Q: What does harmonic transition-state theory on r²SCAN+rVV10//rev-vdW-DF2 give for the decomposition of MoO2Br2* to MoOBr2* + O* over silicon-terminated tetragonal MoSi2(112) with preadsorbed bromine (6.5 atoms/nm²) (periodic surface cell of 1.24 square nanometres) (remark: the same calculation in rev-vdW-DF2 missed its lab check on clean surfaces' barriers; the surface itself rearranges; it may split as it lands; the layer has a lower arrangement that the search missed; the saddle has no imaginary mode on a rigid slab; may be too fast, as any rise to the separated fragments isn't counted)?
A: The lg(k_fwd/s⁻¹) at 200 °C is -0.8, the lg(k_fwd/s⁻¹) at 300 °C is 1.5 and the lg(k_fwd/s⁻¹) at 400 °C is 3.2.

Task: estimate the harmonic transition-state theory on optB88-vdW//rev-vdW-DF2 result for RuOF4* → RuOF3* + F* on Ru(0001) precovered with 11.8 H/nm² (periodic surface cell of 1.02 square nanometres) (remark: the same calculation in rev-vdW-DF2 missed its lab check on clean surfaces' barriers; may be too fast, as any rise to the separated fragments isn't counted).
Answer: lg(k_fwd/s⁻¹) at 200 °C 12.4, lg(k_fwd/s⁻¹) at 300 °C 12.5, lg(k_fwd/s⁻¹) at 400 °C 12.6 and log10 γ (reaction probability per gas-phase collision with the surface, no blocking by the layer, 300 °C) 0.0

Task: estimate the harmonic transition-state theory on r²SCAN+rVV10//rev-vdW-DF2 result for the reaction Al(N(CH3)2)Cl2* → AlCl2* + N(CH3)2* on Al/Cu-terminated θ-CuAl2(101) (remark: the same calculation in rev-vdW-DF2 missed its lab check on barriers).
Answer: lg(k_fwd/s⁻¹) at 200 °C 6.8, lg(k_fwd/s⁻¹) at 300 °C 7.9, lg(k_fwd/s⁻¹) at 400 °C 8.7, lg(k_rev/s⁻¹) at 300 °C, site-normalised, unit coverages 11.3 and log10 of the reaction probability per gas-surface collision at 300 °C 0.0

Task: estimate the harmonic transition-state theory on optB88-vdW//rev-vdW-DF2 result for Ir(acac)3* → Ir(acac)2* + acac* on Al-precovered Ir(211) (4.4 Al/nm²) (1.82 nm² cell, acac: acetylacetonate) (remark: the same calculation in rev-vdW-DF2 missed its lab check on clean surfaces' barriers; DFT didn't follow the whole path; may be too fast, as any rise to the separated fragments isn't counted).
Answer: lg(k_fwd/s⁻¹) at 200 °C 6.2, lg(k_fwd/s⁻¹) at 300 °C 7.9, lg(k_fwd/s⁻¹) at 400 °C 9.1 and log10 of the reaction probability per gas-surface collision at 300 °C 0.0

Q: What does harmonic transition-state theory on rev-vdW-DF2 give for the reaction cyclo[C(CH2CH3)(SiI)CHCHCHCH]* → cyclo[C(CH2CH3)(Si)CHCHCHCH]* + I* on Ni/Si-terminated NiSi(010) (axes b < a < c) (remark: this method missed its lab check on barriers; the saddle has no imaginary mode on a rigid slab)?
A: The lg(k_fwd/s⁻¹) at 200 °C is 12.2, the lg(k_fwd/s⁻¹) at 300 °C is 12.2, the lg(k_fwd/s⁻¹) at 400 °C is 12.2 and the lg(k_rev/s⁻¹) at 300 °C, site-normalised, unit coverages is 11.1.

Q: What does harmonic transition-state theory on optB88-vdW//rev-vdW-DF2 give for RhCl2* → RhCl* + Cl* on Rh(211) precovered with 3.7 P/nm² (periodic surface cell of 1.07 square nanometres) (remark: the same calculation in rev-vdW-DF2 missed its lab check on clean surfaces' barriers)?
A: The lg(k_fwd/s⁻¹) at 200 °C is 11.8, the lg(k_fwd/s⁻¹) at 300 °C is 11.9, the lg(k_fwd/s⁻¹) at 400 °C is 12.0 and the lg(k_rev/s⁻¹) at 300 °C, site-normalised, unit coverages is 8.1.

Q: What does harmonic transition-state theory on r²SCAN+rVV10//rev-vdW-DF2 give for RuCl2(CO)3* + H* → RuCl(CO)3* + HCl* on RuAl(110) (Al/Ru termination) (remark: the same calculation in rev-vdW-DF2 missed its lab check on barriers; the barrier may be too low, as DFT didn't follow the whole path; the saddle is mainly another motion than the bond's breaking; the slab's lower magnetic state isn't used)?
A: The log10 of the forward rate constant in s⁻¹ at 200 °C, per site at unit coverages is -4.8, the log10 of the forward rate constant in s⁻¹ at 300 °C, per site at unit coverages is -1.4, the log10 of the forward rate constant in s⁻¹ at 400 °C, per site at unit coverages is 0.9 and the lg(k_rev/s⁻¹) at 300 °C, site-normalised, unit coverages is 6.9.

Q: What does harmonic transition-state theory on optB88-vdW//rev-vdW-DF2 give for the reaction Hf(HN(CH3)2)Cp(NH)* → HfCp(NH)* + HN(CH3)2* on Hf/N-terminated HfN(100) (remark: the same calculation in rev-vdW-DF2 missed its lab check on barriers)?
A: The lg(k_fwd/s⁻¹) at 200 °C is 11.3, the lg(k_fwd/s⁻¹) at 300 °C is 11.6, the lg(k_fwd/s⁻¹) at 400 °C is 11.7 and the lg(k_rev/s⁻¹) at 300 °C, site-normalised, unit coverages is 4.8.

Task: estimate the harmonic transition-state theory on optB88-vdW//rev-vdW-DF2 result for the reaction CH3CH(CH3)NCHCNC(CH3)CH3* → CH3CH(CH2)NCHCNC(CH3)CH3* + H* on Co/Si-terminated CoSi2(110) (remark: the same calculation in rev-vdW-DF2 missed its lab check on barriers).
Answer: lg(k_fwd/s⁻¹) at 200 °C 2.6, lg(k_fwd/s⁻¹) at 300 °C 4.3, lg(k_fwd/s⁻¹) at 400 °C 5.4 and lg(k_rev/s⁻¹) at 300 °C, site-normalised, unit coverages 4.6

Task: estimate the harmonic transition-state theory on rev-vdW-DF2 result for the reaction Al(MeCp)I* → AlI* + (MeCp)* on Al-terminated D023-ZrAl3(110) (remark: this method missed its lab check on barriers).
Answer: lg(k_fwd/s⁻¹) at 200 °C 7.8, lg(k_fwd/s⁻¹) at 300 °C 8.6, lg(k_fwd/s⁻¹) at 400 °C 9.2 and lg(k_rev/s⁻¹) at 300 °C, site-normalised, unit coverages 10.6

Q: What does harmonic transition-state theory on rev-vdW-DF2 give for the reaction SiCl4* → SiCl3* + Cl* on Si/Ti-terminated Ti5Si3(0001) (remark: this method missed its lab check on barriers; the program warned about an electronic state; the barrier may be too low, as DFT didn't follow the whole path)?
A: The lg(k_fwd/s⁻¹) at 200 °C is 12.2, the lg(k_fwd/s⁻¹) at 300 °C is 12.2, the lg(k_fwd/s⁻¹) at 400 °C is 12.3, the lg(k_rev/s⁻¹) at 300 °C, site-normalised, unit coverages is -8.5 and the log10 of the reaction probability per gas-surface collision at 300 °C is 0.0.

Task: estimate the harmonic transition-state theory on r²SCAN+rVV10//rev-vdW-DF2 result for MoO2Br2* → MoOBr2* + O* on Mo(321) precovered with 5.4 Al/nm² (periodic surface cell of 1.11 square nanometres) (remark: the same calculation in rev-vdW-DF2 missed its lab check on clean surfaces' barriers; it may split as it lands; may be too fast, as any rise to the separated fragments isn't counted).
Answer: lg(k_fwd/s⁻¹) at 200 °C 8.5, lg(k_fwd/s⁻¹) at 300 °C 9.3 and lg(k_fwd/s⁻¹) at 400 °C 9.9

Task: estimate the harmonic transition-state theory on r²SCAN+rVV10//rev-vdW-DF2 result for the splitting of Al(CH3)F* into AlF* and CH3* on the NiAl(100) surface with aluminum as the outermost layer (remark: the same calculation in rev-vdW-DF2 missed its lab check on barriers).
Answer: lg(k_fwd/s⁻¹) at 200 °C 5.3, lg(k_fwd/s⁻¹) at 300 °C 6.5, lg(k_fwd/s⁻¹) at 400 °C 7.4 and lg(k_rev/s⁻¹) at 300 °C, site-normalised, unit coverages 4.1

Q: What does harmonic transition-state theory on r²SCAN+rVV10//rev-vdW-DF2 give for the reaction Ti(CH3)2Cp2* + H* → Ti(CH3)2(Cp)* + CpH* on Si-terminated C49-TiSi2(021) (axes a < c < b) (remark: the same calculation in rev-vdW-DF2 missed its lab check on barriers; the saddle is only one stage's, and another may be higher; the barrier may be far too high, as the path may not begin at the reactant's lowest pose; DFT didn't follow the whole path)?
A: The log10 of the forward rate constant in s⁻¹ at 200 °C, per site at unit coverages is -9.0, the log10 of the forward rate constant in s⁻¹ at 300 °C, per site at unit coverages is -5.1, the log10 of the forward rate constant in s⁻¹ at 400 °C, per site at unit coverages is -2.3 and the lg(k_rev/s⁻¹) at 300 °C, site-normalised, unit coverages is -5.2.